Computed values

formula, symmetry, system, method, nearest Cl–Cu separation [angstrom], Cl off-site displacement [angstrom]
copper, Fm3̄m, "substitutional Ru-Cl pair (both on Cu sites), 108-site supercell, 3.86 Å apart, on lattice sites 3.57 Å apart, sharing 4 host neighbours", r2SCAN, 2.46, 0.25